| compound | symmetry | functional | permittivity at 633 nm (ε1) | permittivity at 633 nm (ε2) |
|---|---|---|---|---|
| LaPdPt2 | R-3m | r2SCAN | -3.3 | 26 |
| MgRh2In | Fm-3m | r2SCAN | -2.1 | 18 |
| Ba₂Au₃Al₄Si | P4̄m2, No. 115 | r2SCAN | -4.8 | 18 |
| Rh₅Si₃ | Pbam, No. 55 | r2SCAN | 3.6 | 28 |
| Sr₂PdAg₃ | Pmm2, No. 25 | r2SCAN | -4.3 | 13 |
| Sr₄SbAs₂ | I4̄2d, No. 122 | r²SCAN+rVV10 | 6.1 | 0.22 |
| Hf₂PdCu₃ | P4mm, No. 99 | r2SCAN | 11 | 18 |
| Au₃Al | C2/m, No. 12 | r2SCAN | -12 | 14 |
| SrPdAuGe₂ | I4̄m2, No. 119 | r2SCAN | -0.92 | 9.8 |
| AlB2-type ThNi₂ | - | r2SCAN | -4.1 | 26 |
| Ba2Pd6P3 | P-62m | r2SCAN | 0.97 | 14 |
| Hf₆NiBi₂ | P6̄2m, No. 189 | r2SCAN | 0.90 | 19 |